gas-phase formation of HfH₂(CH₃O)₂ and CH₃OH from HfH(CH₃O)₃ and H₂ by protonolysis by transition-state theory with Eckart tunneling on CCSD(T)//ωB97X-D3(BJ) (remark: the same calculation in ωB97M-V missed its lab check on rates; its basis overbinds saddles with such heavy atoms, so the barrier is probably too low) => decadic logarithm of the reaction rate constant in cm³ per molecule per second at 100 °C in the high-pressure limit -32.1, decadic logarithm of the reaction rate constant in cm³ per molecule per second at 200 °C in the high-pressure limit -27.3, decadic logarithm of the reaction rate constant in cm³ per molecule per second at 300 °C in the high-pressure limit -24.5, decadic logarithm of the reaction rate constant in cm³ per molecule per second at 400 °C in the high-pressure limit -22.5
gas-phase oxidative addition Ru(Me-amd)2(CO) + CH3CH2I → Ru(Me-amd)2(C2H5)I(CO), Me-amd: N,N'-dimethylacetamidinate by transition-state theory with Eckart tunneling on PW6B95-D3(BJ)//ωB97X-D3(BJ) (remark: the same calculation in ωB97M-V missed its lab check on rates; may be far slower at low pressure; backside and radical paths weren't searched) => decadic logarithm of the reaction rate constant in cm³ per molecule per second at 100 °C in the high-pressure limit -24.0, decadic logarithm of the reaction rate constant in cm³ per molecule per second at 200 °C in the high-pressure limit -22.3, decadic logarithm of the reaction rate constant in cm³ per molecule per second at 300 °C in the high-pressure limit -21.2, decadic logarithm of the reaction rate constant in cm³ per molecule per second at 400 °C in the high-pressure limit -20.3
gas-phase formation of Ir(OOH)Cl₂ and HCl from IrCl₃ and H₂O₂ by protonolysis by transition-state theory with Eckart tunneling on PBE0-D3(BJ)//ωB97X-D3(BJ) (remark: the same calculation in ωB97M-V missed its lab check on rates; overstated, as the saddle lies below the reactants; strong spin-orbit coupling is left out) => decadic logarithm of the reaction rate constant in cm³ per molecule per second at 100 °C in the high-pressure limit -12.4, decadic logarithm of the reaction rate constant in cm³ per molecule per second at 200 °C in the high-pressure limit -12.1, decadic logarithm of the reaction rate constant in cm³ per molecule per second at 300 °C in the high-pressure limit -12.2, decadic logarithm of the reaction rate constant in cm³ per molecule per second at 400 °C in the high-pressure limit -12.4
gas-phase formation of W(OH)₂Cl₄ and HCl from W(OH)Cl₅ and H₂O by protonolysis by transition-state theory with Eckart tunneling on CCSD(T)//ωB97X-D3(BJ) (remark: the same calculation in ωB97M-V missed its lab check on rates; its basis overbinds saddles with such heavy atoms, so the barrier is probably too low) => decadic logarithm of the reaction rate constant in cm³ per molecule per second at 100 °C in the high-pressure limit -23.5, decadic logarithm of the reaction rate constant in cm³ per molecule per second at 200 °C in the high-pressure limit -21.6, decadic logarithm of the reaction rate constant in cm³ per molecule per second at 300 °C in the high-pressure limit -20.2, decadic logarithm of the reaction rate constant in cm³ per molecule per second at 400 °C in the high-pressure limit -19.3
gas-phase ligand exchange WH2Cp2 + SiH2I2 → WHCp2I + SiH3I by transition-state theory with Eckart tunneling on PW6B95-D3(BJ)//ωB97X-D3(BJ) (remark: not checked against measurements; part of the path wasn't followed, so the barrier may be higher) => decadic logarithm of the reaction rate constant in cm³ per molecule per second at 100 °C in the high-pressure limit -27.7, decadic logarithm of the reaction rate constant in cm³ per molecule per second at 200 °C in the high-pressure limit -25.1, decadic logarithm of the reaction rate constant in cm³ per molecule per second at 300 °C in the high-pressure limit -23.3, decadic logarithm of the reaction rate constant in cm³ per molecule per second at 400 °C in the high-pressure limit -22.1
the gas-phase ligand exchange Si(CH3)2(OCH3)2 + Al(CH3)3 → Si(CH3)3(OCH3) + Al(CH3O)(CH3)2 by transition-state theory with Eckart tunneling on PBE0-D3(BJ)//ωB97X-D3(BJ) (remark: not checked against measurements) => decadic logarithm of the reaction rate constant in cm³ per molecule per second at 100 °C in the high-pressure limit -22.4, decadic logarithm of the reaction rate constant in cm³ per molecule per second at 200 °C in the high-pressure limit -21.1, decadic logarithm of the reaction rate constant in cm³ per molecule per second at 300 °C in the high-pressure limit -20.3, decadic logarithm of the reaction rate constant in cm³ per molecule per second at 400 °C in the high-pressure limit -19.6
gas-phase formation of Ga(NH₂)₃ and C₂H₆ from Ga(C₂H₅)(NH₂)₂ and NH₃ by protonolysis by transition-state theory with Eckart tunneling on ωB97M-V//ωB97X-D3(BJ) (remark: this method missed its lab check on rates) => decadic logarithm of the reaction rate constant in cm³ per molecule per second at 100 °C in the high-pressure limit -28.5, decadic logarithm of the reaction rate constant in cm³ per molecule per second at 200 °C in the high-pressure limit -25.5, decadic logarithm of the reaction rate constant in cm³ per molecule per second at 300 °C in the high-pressure limit -23.5, decadic logarithm of the reaction rate constant in cm³ per molecule per second at 400 °C in the high-pressure limit -22.0
gas-phase protolytic ligand exchange between PtF₆ and CH₃C(O)OH forming Pt(CH₃C(O)O)F₅ and HF by transition-state theory with Eckart tunneling on r2SCAN-D4//ωB97X-D3(BJ) (remark: the same calculation in ωB97M-V missed its lab check on rates; overstated, as the saddle lies below the reactants; strong spin-orbit coupling is left out) => decadic logarithm of the reaction rate constant in cm³ per molecule per second at 100 °C in the high-pressure limit -18.8, decadic logarithm of the reaction rate constant in cm³ per molecule per second at 200 °C in the high-pressure limit -17.5, decadic logarithm of the reaction rate constant in cm³ per molecule per second at 300 °C in the high-pressure limit -16.5, decadic logarithm of the reaction rate constant in cm³ per molecule per second at 400 °C in the high-pressure limit -15.9
the gas-phase ligand exchange HfH3(CH3O) + SiH4 → HfH4 + SiH3OCH3 by transition-state theory with Eckart tunneling on PW6B95-D3(BJ)//ωB97X-D3(BJ) (remark: not checked against measurements; in ωB97M-V at 300 °C it's limited by the products' separation, so only an upper bound) => decadic logarithm of the reaction rate constant in cm³ per molecule per second at 100 °C in the high-pressure limit -29.3, decadic logarithm of the reaction rate constant in cm³ per molecule per second at 200 °C in the high-pressure limit -25.0, decadic logarithm of the reaction rate constant in cm³ per molecule per second at 300 °C in the high-pressure limit -22.2, decadic logarithm of the reaction rate constant in cm³ per molecule per second at 400 °C in the high-pressure limit -20.2
gas-phase formation of BCl₃ and CH₄ from BCl₂CH₃ and HCl by protonolysis by transition-state theory with Eckart tunneling on PBE0-D3(BJ)//ωB97X-D3(BJ) (remark: the same calculation in ωB97M-V missed its lab check on rates) => decadic logarithm of the reaction rate constant in cm³ per molecule per second at 100 °C in the high-pressure limit -29.2, decadic logarithm of the reaction rate constant in cm³ per molecule per second at 200 °C in the high-pressure limit -25.9, decadic logarithm of the reaction rate constant in cm³ per molecule per second at 300 °C in the high-pressure limit -23.6, decadic logarithm of the reaction rate constant in cm³ per molecule per second at 400 °C in the high-pressure limit -22.0
vapor-phase conversion of MoH(O)₂I and SiH₄ into MoH₂(O)₂ and SiH₃I by exchange of ligands by transition-state theory with Eckart tunneling on PW6B95-D3(BJ)//ωB97X-D3(BJ) (remark: not checked against measurements) => decadic logarithm of the reaction rate constant in cm³ per molecule per second at 100 °C in the high-pressure limit -24.4, decadic logarithm of the reaction rate constant in cm³ per molecule per second at 200 °C in the high-pressure limit -22.1, decadic logarithm of the reaction rate constant in cm³ per molecule per second at 300 °C in the high-pressure limit -20.5, decadic logarithm of the reaction rate constant in cm³ per molecule per second at 400 °C in the high-pressure limit -19.4
the gas-phase protolysis Si(CH3)3(OCH3) + CH3OH → Si(CH3)2(OCH3)2 + CH4 by transition-state theory with Eckart tunneling on PW6B95-D3(BJ)//ωB97X-D3(BJ) (remark: the same calculation in ωB97M-V missed its lab check on rates) => decadic logarithm of the reaction rate constant in cm³ per molecule per second at 100 °C in the high-pressure limit -38.1, decadic logarithm of the reaction rate constant in cm³ per molecule per second at 200 °C in the high-pressure limit -33.2, decadic logarithm of the reaction rate constant in cm³ per molecule per second at 300 °C in the high-pressure limit -30.0, decadic logarithm of the reaction rate constant in cm³ per molecule per second at 400 °C in the high-pressure limit -27.7
gas-phase formation of SiI₄ and HCl from SiClI₃ and HI by protonolysis by transition-state theory with Eckart tunneling on PBE0-D3(BJ)//ωB97X-D3(BJ) (remark: the same calculation in ωB97M-V missed its lab check on rates) => decadic logarithm of the reaction rate constant in cm³ per molecule per second at 100 °C in the high-pressure limit -35.4, decadic logarithm of the reaction rate constant in cm³ per molecule per second at 200 °C in the high-pressure limit -30.8, decadic logarithm of the reaction rate constant in cm³ per molecule per second at 300 °C in the high-pressure limit -27.7, decadic logarithm of the reaction rate constant in cm³ per molecule per second at 400 °C in the high-pressure limit -25.6
the gas-phase ligand exchange AlF3 + SiH(CH3)3 → AlHF2 + SiF(CH3)3 by transition-state theory with Eckart tunneling on ωB97M-V//ωB97X-D3(BJ) (remark: not checked against measurements) => decadic logarithm of the reaction rate constant in cm³ per molecule per second at 100 °C in the high-pressure limit -15.6, decadic logarithm of the reaction rate constant in cm³ per molecule per second at 200 °C in the high-pressure limit -15.3, decadic logarithm of the reaction rate constant in cm³ per molecule per second at 300 °C in the high-pressure limit -15.1, decadic logarithm of the reaction rate constant in cm³ per molecule per second at 400 °C in the high-pressure limit -15.0
gas-phase ligand exchange Ir(acac)(cod) + Al(CH3)3 → Ir(CH3)(cod) + Al(acac)(CH3)2, acac: acetylacetonate, cod: 1,5-cyclooctadiene by transition-state theory with Eckart tunneling on PW6B95-D3(BJ)//ωB97X-D3(BJ) (remark: not checked against measurements; a lower saddle may exist; overstated, as the saddle lies below the reactants; the pair may be trapped as a complex) => decadic logarithm of the reaction rate constant in cm³ per molecule per second at 100 °C in the high-pressure limit -9.9, decadic logarithm of the reaction rate constant in cm³ per molecule per second at 200 °C in the high-pressure limit -11.0, decadic logarithm of the reaction rate constant in cm³ per molecule per second at 300 °C in the high-pressure limit -11.8, decadic logarithm of the reaction rate constant in cm³ per molecule per second at 400 °C in the high-pressure limit -12.3
gas-phase reaction Cu[MeC(NMe)2] + Cl → Cu(CH₃NC(CH₂)NCH₃) + HCl, Me-amd: N,N'-dimethylacetamidinate by transition-state theory with Eckart tunneling on ωB97M-V//ωB97X-D3(BJ) (remark: not checked against measurements; the pair may be trapped as a complex) => decadic logarithm of the reaction rate constant in cm³ per molecule per second at 100 °C in the high-pressure limit -10.6, decadic logarithm of the reaction rate constant in cm³ per molecule per second at 200 °C in the high-pressure limit -10.8, decadic logarithm of the reaction rate constant in cm³ per molecule per second at 300 °C in the high-pressure limit -10.9, decadic logarithm of the reaction rate constant in cm³ per molecule per second at 400 °C in the high-pressure limit -11.0
gas-phase reaction of (η5-C5H5)In with HCl to form InCl and C5H6 by transition-state theory with Eckart tunneling on PW6B95-D3(BJ)//ωB97X-D3(BJ) (remark: the same calculation in ωB97M-V missed its lab check on rates) => decadic logarithm of the reaction rate constant in cm³ per molecule per second at 100 °C in the high-pressure limit -18.2, decadic logarithm of the reaction rate constant in cm³ per molecule per second at 200 °C in the high-pressure limit -17.0, decadic logarithm of the reaction rate constant in cm³ per molecule per second at 300 °C in the high-pressure limit -16.2, decadic logarithm of the reaction rate constant in cm³ per molecule per second at 400 °C in the high-pressure limit -15.7
gas-phase acac-for-silyl exchange Pt(acac)2 + SiHCl₃ → Pt(SiCl₃)(acac) + Hacac, Hacac: acetylacetone (enol), acac: acetylacetonate by transition-state theory with Eckart tunneling on PW6B95-D3(BJ)//ωB97X-D3(BJ) (remark: not checked against measurements) => decadic logarithm of the reaction rate constant in cm³ per molecule per second at 100 °C in the high-pressure limit -29.5, decadic logarithm of the reaction rate constant in cm³ per molecule per second at 200 °C in the high-pressure limit -26.4, decadic logarithm of the reaction rate constant in cm³ per molecule per second at 300 °C in the high-pressure limit -24.4, decadic logarithm of the reaction rate constant in cm³ per molecule per second at 400 °C in the high-pressure limit -22.9
the gas-phase ligand exchange Ti(CH3)2Cp2 + AlCl3 → Ti(CH3)Cp2Cl + Al(CH3)Cl2 by transition-state theory with Eckart tunneling on r2SCAN-D4//ωB97X-D3(BJ) (remark: not checked against measurements; overstated, as the saddle lies below the reactants) => decadic logarithm of the reaction rate constant in cm³ per molecule per second at 100 °C in the high-pressure limit -9.6, decadic logarithm of the reaction rate constant in cm³ per molecule per second at 200 °C in the high-pressure limit -9.8, decadic logarithm of the reaction rate constant in cm³ per molecule per second at 300 °C in the high-pressure limit -10.7, decadic logarithm of the reaction rate constant in cm³ per molecule per second at 400 °C in the high-pressure limit -11.4
the gas-phase abstraction GeCl2 + SiCl3 → GeCl + SiCl4 by transition-state theory with Eckart tunneling on PBE0-D3(BJ)//ωB97X-D3(BJ) (remark: overstated, as the saddle lies below the reactants) => decadic logarithm of the reaction rate constant in cm³ per molecule per second at 100 °C in the high-pressure limit -10.2, decadic logarithm of the reaction rate constant in cm³ per molecule per second at 200 °C in the high-pressure limit -11.2, decadic logarithm of the reaction rate constant in cm³ per molecule per second at 300 °C in the high-pressure limit -11.8, decadic logarithm of the reaction rate constant in cm³ per molecule per second at 400 °C in the high-pressure limit -12.3
gas-phase protolysis MoH2Cp2 + HBr → MoHCp2Br + H2 by transition-state theory with Eckart tunneling on PW6B95-D3(BJ)//ωB97X-D3(BJ) (remark: the same calculation in ωB97M-V missed its lab check on rates) => decadic logarithm of the reaction rate constant in cm³ per molecule per second at 100 °C in the high-pressure limit -23.3, decadic logarithm of the reaction rate constant in cm³ per molecule per second at 200 °C in the high-pressure limit -21.0, decadic logarithm of the reaction rate constant in cm³ per molecule per second at 300 °C in the high-pressure limit -19.6, decadic logarithm of the reaction rate constant in cm³ per molecule per second at 400 °C in the high-pressure limit -18.5
gas-phase oxidative addition NbHCp2 + CH3OH → NbH2(CH3O)Cp2 by transition-state theory with Eckart tunneling on r2SCAN-D4//ωB97X-D3(BJ) (remark: the same calculation in ωB97M-V missed its lab check on rates; needs a change of spin, so may be far slower; may be far slower at low pressure) => log10(k∞/cm³ molecule⁻¹ s⁻¹) at 100 °C on the singlet surface -15.9, log10(k∞/cm³ molecule⁻¹ s⁻¹) at 200 °C on the singlet surface -15.8, log10(k∞/cm³ molecule⁻¹ s⁻¹) at 300 °C on the singlet surface -15.7, log10(k∞/cm³ molecule⁻¹ s⁻¹) at 400 °C on the singlet surface -15.6
gas-phase formation of Ir(PH₂)F₅ and HF from IrF₆ and PH₃ by protonolysis by transition-state theory with Eckart tunneling on ωB97M-V//ωB97X-D3(BJ) (remark: this method missed its lab check on rates; needs a change of spin, so may be far slower; a path in another spin may be far faster; strong spin-orbit coupling is left out) => log10 of the high-pressure-limit rate constant (cm³ molecule⁻¹ s⁻¹) at 100 °C on the quartet surface -12.4, log10 of the high-pressure-limit rate constant (cm³ molecule⁻¹ s⁻¹) at 200 °C on the quartet surface -12.0, log10 of the high-pressure-limit rate constant (cm³ molecule⁻¹ s⁻¹) at 300 °C on the quartet surface -11.7, log10 of the high-pressure-limit rate constant (cm³ molecule⁻¹ s⁻¹) at 400 °C on the quartet surface -11.5
gas-phase silylation Pt(CH3)3Cp + SiH4 → Pt(SiH3)(CH3)2Cp + CH4 by transition-state theory with Eckart tunneling on r2SCAN-D4//ωB97X-D3(BJ) (remark: not checked against measurements; part of the path wasn't followed, so the barrier may be higher; a lower saddle may exist; one step's saddle wasn't found in DFT) => decadic logarithm of the reaction rate constant in cm³ per molecule per second at 100 °C in the high-pressure limit -31.0, decadic logarithm of the reaction rate constant in cm³ per molecule per second at 200 °C in the high-pressure limit -27.4, decadic logarithm of the reaction rate constant in cm³ per molecule per second at 300 °C in the high-pressure limit -25.0, decadic logarithm of the reaction rate constant in cm³ per molecule per second at 400 °C in the high-pressure limit -23.3
vapor-phase conversion of GaH(CH₃)₂ and AlH₃ into GaH₂(CH₃) and AlH₂(CH₃) by exchange of ligands by transition-state theory with Eckart tunneling on r2SCAN-D4//ωB97X-D3(BJ) (remark: not checked against measurements; in ωB97M-V at 300 °C it's limited by collisions, so only an upper bound; overstated, as the saddle lies below the reactants) => decadic logarithm of the reaction rate constant in cm³ per molecule per second at 100 °C in the high-pressure limit -9.3, decadic logarithm of the reaction rate constant in cm³ per molecule per second at 200 °C in the high-pressure limit -9.3, decadic logarithm of the reaction rate constant in cm³ per molecule per second at 300 °C in the high-pressure limit -9.3, decadic logarithm of the reaction rate constant in cm³ per molecule per second at 400 °C in the high-pressure limit -9.3
gas-phase insertion reaction of SiCl₂ with Si(CH₃)₄ giving CH₃Si(CH₃)₂SiCl₂CH₃ by transition-state theory with Eckart tunneling on CCSD(T)//ωB97X-D3(BJ) (remark: the same calculation in ωB97M-V missed its lab check on rates; may be far slower at low pressure) => decadic logarithm of the reaction rate constant in cm³ per molecule per second at 100 °C in the high-pressure limit -30.9, decadic logarithm of the reaction rate constant in cm³ per molecule per second at 200 °C in the high-pressure limit -27.6, decadic logarithm of the reaction rate constant in cm³ per molecule per second at 300 °C in the high-pressure limit -25.3, decadic logarithm of the reaction rate constant in cm³ per molecule per second at 400 °C in the high-pressure limit -23.7
vapor-phase conversion of HfF₄ and BCl₃ into HfClF₃ and BCl₂F by exchange of ligands by transition-state theory with Eckart tunneling on PBE0-D3(BJ)//ωB97X-D3(BJ) (remark: not checked against measurements; overstated, as the saddle lies below the reactants) => decadic logarithm of the reaction rate constant in cm³ per molecule per second at 100 °C in the high-pressure limit -12.9, decadic logarithm of the reaction rate constant in cm³ per molecule per second at 200 °C in the high-pressure limit -13.0, decadic logarithm of the reaction rate constant in cm³ per molecule per second at 300 °C in the high-pressure limit -13.1, decadic logarithm of the reaction rate constant in cm³ per molecule per second at 400 °C in the high-pressure limit -13.1
gas-phase formation of TiBrCl₃ and HCl from TiCl₄ and HBr by protonolysis by transition-state theory with Eckart tunneling on ωB97M-V//ωB97X-D3(BJ) (remark: this method missed its lab check on rates) => decadic logarithm of the reaction rate constant in cm³ per molecule per second at 100 °C in the high-pressure limit -21.4, decadic logarithm of the reaction rate constant in cm³ per molecule per second at 200 °C in the high-pressure limit -19.5, decadic logarithm of the reaction rate constant in cm³ per molecule per second at 300 °C in the high-pressure limit -18.2, decadic logarithm of the reaction rate constant in cm³ per molecule per second at 400 °C in the high-pressure limit -17.2
GeH₄ + Si₂Cl₆ → GeH₃SiCl₃ + SiHCl₃ (silylation, gas phase) by transition-state theory with Eckart tunneling on ωB97M-V//ωB97X-D3(BJ) (remark: not checked against measurements) => decadic logarithm of the reaction rate constant in cm³ per molecule per second at 100 °C in the high-pressure limit -51.8, decadic logarithm of the reaction rate constant in cm³ per molecule per second at 200 °C in the high-pressure limit -43.7, decadic logarithm of the reaction rate constant in cm³ per molecule per second at 300 °C in the high-pressure limit -38.3, decadic logarithm of the reaction rate constant in cm³ per molecule per second at 400 °C in the high-pressure limit -34.5
gas-phase reaction HF + SiCl(OSiH3)3 → HCl + SiF(OSiH3)3, second reactant: a molecular model of a chloride; surface modeled: silica by transition-state theory with Eckart tunneling on r2SCAN-D4//ωB97X-D3(BJ) (remark: not checked against measurements) => decadic logarithm of the reaction rate constant in cm³ per molecule per second at 100 °C in the high-pressure limit -28.2, decadic logarithm of the reaction rate constant in cm³ per molecule per second at 200 °C in the high-pressure limit -25.1, decadic logarithm of the reaction rate constant in cm³ per molecule per second at 300 °C in the high-pressure limit -23.1, decadic logarithm of the reaction rate constant in cm³ per molecule per second at 400 °C in the high-pressure limit -21.6
the gas-phase protolysis W(NH2)2F4 + NH3 → W(NH2)3F3 + HF by transition-state theory with Eckart tunneling on PBE0-D3(BJ)//ωB97X-D3(BJ) (remark: the same calculation in ωB97M-V missed its lab check on rates) => decadic logarithm of the reaction rate constant in cm³ per molecule per second at 100 °C in the high-pressure limit -24.4, decadic logarithm of the reaction rate constant in cm³ per molecule per second at 200 °C in the high-pressure limit -22.3, decadic logarithm of the reaction rate constant in cm³ per molecule per second at 300 °C in the high-pressure limit -20.9, decadic logarithm of the reaction rate constant in cm³ per molecule per second at 400 °C in the high-pressure limit -19.9
gas-phase abstraction Cu(iPr-amd) + NH₂ → Cu(CH₃CH(CH₃)NC(CH₃)NC(CH₃)CH₃) + NH₃, iPr-amd: N,N'-diisopropylacetamidinate by transition-state theory with Eckart tunneling on ωB97M-V//ωB97X-D3(BJ) (remark: not checked against measurements; in ωB97M-V at 300 °C it's limited by collisions, so only an upper bound; overstated, as the saddle lies below the reactants) => decadic logarithm of the reaction rate constant in cm³ per molecule per second at 100 °C in the high-pressure limit -9.2, decadic logarithm of the reaction rate constant in cm³ per molecule per second at 200 °C in the high-pressure limit -9.2, decadic logarithm of the reaction rate constant in cm³ per molecule per second at 300 °C in the high-pressure limit -9.1, decadic logarithm of the reaction rate constant in cm³ per molecule per second at 400 °C in the high-pressure limit -9.1